Calculations on orthorhombic Rb2GeClIBr2 (Immm) with PET-MAD-S 1.6 (machine-learned potential) (remark: doubtful: the cell and its end members may not have kept one structure) yield a mixing energy relative to Rb2GeClBr3 and Rb2GeClI3 in the Immm structure of 30.57 meV per atom.
Calculations on orthorhombic Rb2GeClI2Br (Immm) with PBEsol (remark: doubtful: the cell and its end members may not have kept one structure) yield a mixing energy relative to Rb2GeClBr3 and Rb2GeClI3 in the Immm structure of -16.82 meV per atom.